Computed values

r2SCAN with spin–orbit coupling gives Cs2GeSe4 (space group C2/m) a S$_{undoped}$(900 K) with DOS scattering of 513 uV/K.
r2SCAN with spin–orbit coupling predicts that TlMnF4 (space group C2/c) has an orbital magnetic moment of manganese with spins along the b axis of -0.017 Bohr magnetons.
r2SCAN with spin–orbit coupling predicts that AgMn$_2$InS$_4$ (space group I-42m, tetragonal) has a local orbital moment on Mn for spin quantisation along the c axis of 0.004 Bohr magnetons and a m$_L$(Mn) with spins along the a direction of 0.005 Bohr magnetons.
r2SCAN with spin–orbit coupling predicts that p-type carriers in Sr$_7$W$_4$O$_{19}$ (space group C2/m, monoclinic) (remark: The holes are so heavy that they may hop rather than move in bands, which the calculation assumes) has a largest ratio of power factor to scattering time at 300 K of 7.1 ×10¹⁰ W/(m K² s) and a largest ratio of power factor to scattering time at 600 K of 8.2 ×10¹⁰ W/(m K² s).
r2SCAN with HSE06 band edges predicts that K$_\text{i}$ in KTaP$_2$O$_6$(P$_2$O$_7$) (space group P2$_1$2$_1$2$_1$, orthorhombic) (Δμ at the growth limit of lowest defect ΔH$_f$) (remark: further charges may be stable) has a ΔE$_f$(q = +1) with the Fermi energy at the VBM of -2.56 eV and a ΔE$_f$(q = 0) with the Fermi energy at the VBM of 1.52 eV.
r2SCAN+rVV10 predicts that TlNpI$_6$ (space group C2/m, monoclinic) has a mean net atomic charge of Tl from Bader analysis of 0.63 e, a mean net atomic charge of Np from Bader analysis of 1.85 e and a mean net atomic charge of I from Bader analysis of -0.41 e.
r²SCAN gives CaBiF6 (space group R-3) an ab-plane hole mass of 39 m_e.
r2SCAN with HSE06 band edges predicts that Mn$_\text{Ca}$ in SrCa$_4$O$_5$ (space group C2/m, monoclinic) (most favourable growth environment for this defect, position 4i, (x, y, z) = (0.4, 0, 0.6)) has a defect formation energy with E$_F$ halfway between the VBM and CBM of 0.66 eV.